At the RPBE//rev-vdW-DF2 level, the step SiF* + H* → HF* + Si* on the (111) facet of Pt (remark: not checked against measurements) shows a reaction energy for separately adsorbed reactants and products of 1.81 eV. According to DFT (r2SCAN), a Ga atom (bonded to 4 O; 3.09 Å from the defect) at an O vacancy (charge +2; the missing O was bonded to 2 Ga and 1 Zn; nearest metals Zn at 2.1 Å, Ga at 2.1 Å, Ga at 2.5 Å, Ga at 3.1 Å and Ga at 3.7 Å) in amorphous GaZnO_x (Ga/Zn = 1/1) (remark: such values missed their lab check; a learned potential made the glass; includes a lasting rearrangement of the glass; the sign means little, as η is near 1) has a ⁷¹Ga quadrupolar coupling constant C_Q of 16.4 MHz and a η$_{Q}$ of 0.94. At the DFT (r2SCAN) level, an In atom (bonded to 5 O; 3.48 Å from the defect) at interstitial H (charge -1; as H on metal; nearest metals Zn at 1.7 Å, In at 1.9 Å, Zn at 2.2 Å, Zn at 3.3 Å and In at 3.5 Å) in amorphous In-Ga-Zn oxide (In:Ga:Zn = 5:1:6) (remark: such values missed their lab check, which had only other elements; a learned potential made the glass; usually not the lowest form at this charge) shows a ¹¹⁵In NMR quadrupolar coupling parameter C_Q of 214 MHz and a η$_{Q}$ of 0.72. According to PBE0-D3(BJ) on r2SCAN+rVV10 geometries, the reaction C=C + HCl → C(Cl)-CH of one molecule with one C=C bond in hydrogenated amorphous carbon (a-C:H) with 36% H (modelled as C96H54) (at one 1.37 Å bond picked for a low product, with the attacked C bonded to 1 H and 2 C, and the double bond's other C to 3 C at angles of 108° and 127° to the bond) (remark: not checked against measurements; the glass is a bond-switching model; other bonds change too; the molecule is no longer intact at the start) has a ΔE(free molecule + empty glass → pre-reaction complex) of -0.99 eV.